La3Ni4Al2 (C2/m, #12); r2SCAN; interband contribution to ε2 at 3 eV 13; interband contribution to ε2 at 5 eV 5.4
alpha-Ta2C (P-3m1, #164); r2SCAN; interband contribution to ε2 at 3 eV 16; interband contribution to ε2 at 5 eV 12
AgIn6Sn (P-1, #2); r2SCAN; interband contribution to ε2 at 0.5 eV 169; interband contribution to ε2 at 0.75 eV 116; interband contribution to ε2 at 1 eV 71; interband contribution to ε2 at 1.25 eV 45; interband contribution to ε2 at 1.5 eV 32; interband contribution to ε2 at 2 eV 16
Mg2RhIn5 (Cmcm); r2SCAN; interband contribution to ε2 at 3 eV 12; interband contribution to ε2 at 5 eV 3.2